DFT results

crystal & symmetry & theory & fractional change in magnetic moment per fractional change in volume & bulk modulus under hydrostatic loading [GPa] \\
\hline
tetragonal RhCo$_2$Ti$_3$ & P4/mmm, #123 & r2SCAN & 1.76 & 177 \\
Ag4ZnF7 & C2/m & r2SCAN & 0.03 & 46.3 \\
rhombohedral Ni$_9$Sc$_2$Sr & R$\bar{3}$m, #166 & r2SCAN & 1.94 & 143 \\
tetragonal Al$_5$CoMn$_4$ & P4/mmm, #123 & r2SCAN & 1.52 & 97.1 \\
Mg2MnNi3 & P63/mmc & r2SCAN & 0.51 & 117 \\
rhombohedral Zn$_2$Co$_2$Mn & R$\bar{3}$m, #166 & r2SCAN & 0.63 & 139 \\
orthorhombic Ni$_3$Fe & Pmmm, #47 & r2SCAN & 0.52 & 208 \\
tetragonal AlPdNbTi & P4mm, #99 & r2SCAN & 3.35 & 158 \\
tetragonal NiCoYSi$_2$ & I$\bar{4}$m2, #119 & r2SCAN & 0.98 & 144 \\
FeWN2 & P63/mmc & r2SCAN & 0.12 & 295 \\
orthorhombic ZrSc$_3$ & Pmmn, #59 & r2SCAN & 1.09 & 64.7 \\
TiO & P1 & r2SCAN+U & 6.40 & 155 \\